Calculations on a neutral missing oxygen atom (VO) (site 2 of 4) in BaSrTi2O6 (P4mm, No. 99) (30-atom cell) with GGA-PBE yield a max. displacement of host atoms of 0.237 Å.
With HSE06@PBE, we obtain for the (010) surface of wolframite InTaO4 (P2/c) (17.4 Å film) a theoretical energy gap of 4.85 eV.
With GGA-PBE, we obtain for a two-dimensional structure of ReSTe (P63mc, No. 186) (3 layers) a density of states within about 0.2 eV of the Fermi energy of 0.808 states/eV per atom.
Calculations on a sheet of 6R-PbI2 (R-3m) (1 layer) with revPBE+D3(BJ) yield a direction-averaged hole mass mh (harmonic mean) of 1.127 m₀.
Calculations on the (1 1 0) facet of Cr3Te (Fm-3m, No. 225) (6.3 Å film) with DFT-LDA (remark: doubtful) yield a surface formation energy of 1.52 J m⁻².
With GGA-PBEsol, we obtain for a (010)-oriented slab of InGaN2 (about 12 Å thick (on the ordered crystal's own axes)) a unit-cell parameter a of 3.339 Å, a b-axis length of 5.451 Å, a ⟨dNN⟩ of 1.979 Å and a thickness between the outermost atoms of 9.576 Å.
With GGA-PBEsol, we obtain for Zn2HfO4 (Fd-3m, No. 227) a volume per atom of 11.5 A^3/atom.
With r²SCAN, we obtain for CaCu5-type YCu5 (P6/mmm, No. 191) a density of states within about 0.4 eV of the Fermi energy of 0.488 states/eV per atom.